Computed values

Task: estimate the DFT-r2SCAN result for an O atom (bonded to 1 In, 2 Ga and 1 Zn; to 1 In and 2 Ga without the defect; 2.83 Å from the defect) at interstitial H (charge -1; as H on metal; nearest metals Ga at 1.6 Å, In at 2.9 Å, Zn at 2.9 Å, In at 3.1 Å and Zn at 3.1 Å) in underdense amorphous InGaZnO$_{4}$ of density 4.75 g/cm³ (remark: such values missed their lab check; a learned potential made the glass; the structure isn't a minimum in HSE06; usually not the lowest form at this charge; includes a lasting rearrangement of the glass).
Answer: quadrupole coupling C_Q of ¹⁷O 3.49 MHz and field-gradient asymmetry η 0.58

Q: What does LAK on r²SCAN geometries give for an O atom (bonded to 3 Ga at 1.88 to 2.02 Å) in amorphous indium gallium zinc oxide with an atomic ratio of In:Ga:Zn = 2:3:1 (defect-free, melt-quenched sample 2) (remark: such values missed their lab check; a learned potential made the glass)?
A: The quadrupole coupling C_Q of ¹⁷O is 4.86 MHz.

Q: What does DFT-r2SCAN give for an O atom (bonded to 3 In at 2.01 to 2.17 Å) in amorphous In-Ga-Zn oxide (In:Ga:Zn = 10:1:1) (defect-free, quenched sample 3) (remark: such values missed their lab check; a learned potential made the glass)?
A: The quadrupole coupling C_Q of ¹⁷O is 5.40 MHz and the field-gradient asymmetry η is 0.62.